Q: What does PBEsol give for a single Ge adatom on Rh(111) (remark: the same calculation in r2SCAN+rVV10 missed its lab check on barriers)?
A: The activation energy for adatom hopping along the easiest direction is 0.212 eV.

Task: estimate the optB88-vdW//rev-vdW-DF2 result for MoOCl4 adsorbed on a silicon-terminated Mo3Si(110) slab precovered with 14.8 hydrogen atoms per nm² (1.35 nm² cell) (remark: the same calculation in rev-vdW-DF2 missed its lab check on clean surfaces; the layer rearranges into a higher form than its reference, and a lower one may exist; it may split as it lands).
Answer: E_ad (negative = bound) -2.87 eV and adsorption energy relative to that on the clean surface (positive = destabilized) 0.62 eV

Q: What does DLPNO-CCSD(T)/CBS//B3LYP-D4 plus ωB97M-V/SMD solvation give for Si-C bond cleavage of SiF3-CH=CH2 by OH⁻ (aq), a model cluster for low-k dielectric films, pristine or plasma-treated (3 further explicit waters, etchant at 1 mol/L, an alternative to the lowest path found, associative path) (remark: this method missed its lab check; rough, as a constrained structure stands in for a saddle)?
A: The Gibbs energy of activation at 25 °C taken as the largest increase from the reactants or any preceding minimum is 138.4 kJ/mol.

Q: What does LAK on r2SCAN geometries give for an In atom (bonded to 6 O and 1 H; to 6 O without the defect; 2.43 Å from the defect) at an O vacancy holding two H (charge 0; as two H on metals; the missing O was bonded to 2 In and 1 Ga; nearest metals Ga at 2.0 Å, In at 2.0 Å, In at 2.2 Å, Ga at 3.2 Å and Ga at 3.4 Å) in In-Ga-Zn oxide (amorphous, 3:2:1 metal atomic ratio) (remark: such values missed their lab check, which had only other elements; a learned potential made the glass)?
A: The indium-115 quadrupolar coupling C_Q is -273 MHz.

Q: What does PBEsol on HSE06 geometries give for a nearest-neighbor W_Hf–La_Zr pair in ordered Hf0.5Zr0.5O2 (Pc, #7) (polar orthorhombic phase, Hf and Zr in alternate (001) planes, charge -1, spin 1, about C1 symmetry, nucleus: O with 1 W at 2.06 Å, 1 Hf at 2.15 Å and 1 Zr at 2.17 Å, 2.06 Å from the atom with the most spin)?
A: The isotropic hyperfine parameter a for ¹⁷O is 2.71 MHz, the ¹⁷O dipolar hyperfine coupling T (A∥ = a_iso + 2T) is 2.05 MHz, the ¹⁷O nuclear quadrupole coupling e²Qq/h is 2.55 MHz and the N↑ − N↓ in the atom's Voronoi cell is 0.075 electrons.

Task: estimate the LAK on r2SCAN geometries result for an O atom (bonded to 1 In, 1 Ga and 2 Zn; 3.09 Å from the defect) at an O vacancy (charge 0; the missing O was bonded to 3 In and 1 Zn; nearest metals In at 1.8 Å, Zn at 2.1 Å, In at 2.3 Å, In at 2.3 Å and Ga at 3.3 Å) in amorphous In-Ga-Zn oxide (In:Ga:Zn = 2:1:1) (remark: such values missed their lab check; a learned potential made the glass).
Answer: electric quadrupole coupling constant C_Q of the O-17 nucleus 3.81 MHz

Q: What does rev-vdW-DF2 give for atomic C adsorbed on Al-terminated D023-ZrAl3(110)?
A: The net atoms-in-molecules (AIM) charge of the adsorbate is -2.33 e, the ΔΦ_ads at an area of 1.47 nm² per adsorbate is 0.04 eV and the maximum harmonic vibrational wavenumber of the adsorbate is 857 cm-1.

Task: estimate the r2SCAN on HSE06 geometries result for Mn on Ga's site next to a vacancy of N in wurtzite GaN (P63mc) (charge +3, spin 2, about Cs symmetry, nucleus: Ga with 4 N at 1.92 to 1.95 Å, 3.26 Å from the atom with the most spin, mean of 2 alike).
Answer: e²qQ/h for ⁶⁹Ga -9.31 MHz and N↑ − N↓ in the atom's Voronoi cell 0.015 electrons

Task: estimate the DD-r2SCAN result for a nearest-neighbor Va_O–F_O pair in alpha-Al2O3 (net spin 0 μB at charge +3 and 1 μB at charge +2, in a metastable form at charge +2) (remark: the pair isn't bound at some charges; such barriers missed their lab check, and real ones can be far lower).
Answer: classical electron-capture energy barrier from the crossing of the configuration-coordinate curves, initial charge +3 2.46 eV, electron capture barrier from Marcus theory (initial charge state +3) 1.79 eV, ΔE_b for hole capture, q = +2 (classical, from potential energy curves along the configuration coordinate) 1.30 eV and Marcus activation energy for hole capture by the defect in charge state +2 1.26 eV

Task: estimate the r2SCAN result for an O atom (bonded to 3 In; to 3 In and 1 Ga without the defect; 1.57 Å from the defect) at interstitial H (charge +1; as a hydroxyl; nearest metals In at 2.3 Å, In at 2.5 Å, In at 2.8 Å, In at 2.8 Å and In at 2.8 Å) in non-crystalline In-Ga oxide of metal composition In:Ga = 2:1 (remark: not checked against measurements; a learned potential made the glass; without the cell's charged background, about 0.2 eV higher per unit of positive charge; with the core hole its sign may differ).
Answer: ΔE_B(O 1s, initial state) with respect to the pristine-film O average -0.25 eV and O 1s BE shift (initial state only, same atom, defective minus pristine) -0.21 eV

Task: estimate the HSE06 result for the point defect Au_i in normal spinel MgAl2O4 (remark: a lower state may be missing; this method missed its lab check).
Answer: q_min (lowest stable charge state) -1 e

Q: What does r2SCAN give for an unsupported 1.1-nm-thick nanosheet with (100) faces, made of CuAl2 (I4/mcm, #140) (11 atomic layers, both faces Al-terminated and cut 1.09 Å above the next Al layer, with 3.5 F atoms/nm² adsorbed in an ordered layer on the top face) (remark: partly reconstructed from the ideal cut)?
A: The relaxed interlayer distance between layers 1 and 2 from the top is 0.968 angstrom, the relaxed interlayer distance between layers 2 and 3 from the top is 0.766 angstrom and the relaxed interlayer distance between layers 3 and 4 from the top is 1.101 angstrom.

Task: estimate the HISS result for a C dangling bond (backed by three C, a C on a Si site of the top layer) with added Br near the interface of SiO2 on the polar faces of 4H-SiC (model 4) (1.1 Å into the 4H-SiC from interface 1, the Si face, (0001), of 4H-SiC against SiO2) (remark: one site in one model; the site was built around H, so may be tight; a lower structure may be missing; its depth differs with its charge; not checked against measurements).
Answer: bromine binding energy (positive when bound, relative to the free atom) for a charge-conserving reaction at q = 0 1.47 eV, energy gained on binding a free Br atom with the Fermi level at the top of the 4H-SiC valence band -0.20 eV, Br binding energy relative to the gas-phase atom (positive when bound, E_F midway between the VBM and CBM of 4H-SiC) 1.47 eV and binding energy with respect to free atomic bromine for a Fermi level at the 4H-SiC conduction-band edge (positive means favourable) 1.47 eV

Task: estimate the r2SCAN ΔSCF on r2SCAN+rVV10 geometries result for an O atom (in C13H17HfO; bonded to C and Hf) of reacted Hf(MeCp)2Me(OMe) (split into C13H17ClHfO (with Cl from the slab, with no bond to the surface) and CH3 (on Si)) on Cl/Si(100)-(2×1) (1 ML, one Cl per dimer atom) (coverage 0.42 per nm²) (remark: not checked against measurements; other products may be lower).
Answer: core-level O 1s binding-energy shift (relative to O bonded to C and Hf in gaseous Hf(MeCp)2Me(OMe)) -0.43 eV, initial-state part of the O 1s shift (relative to O bonded to C and Hf in gaseous Hf(MeCp)2Me(OMe)) 0.36 eV and final-state (screening) part of the O 1s shift (relative to O bonded to C and Hf in gaseous Hf(MeCp)2Me(OMe)) -0.79 eV

Q: What does r2SCAN+rVV10 give for Pca21 Sr:HfO2 (6.25% Sr on the cation sublattice, 3.12% compensating V_O on the O sublattice, dopants filling adjacent (001) cation planes in sequence) (stress-free, Hf30Sr2O62 cell, lowest unconstrained path found for polarization reversal in 32 formula units)?
A: The volume per cation site (TS) is 33.77 Å3 and the calculated electronic band gap (at the transition state) is 4.40 eV.

Task: estimate the r2SCAN+rVV10 result for trisilylamine adsorbed on aminated monoclinic HfO2(001), with 3.8 bridging NH2 and 3.8 bridging OH per nm² (coverage 0.95 per nm², intact) (remark: the surface is metastable, as it has a lower form).
Answer: net QTAIM charge of the adsorbate 0.16 e and vacuum-level change caused by the adsorbate 0.54 eV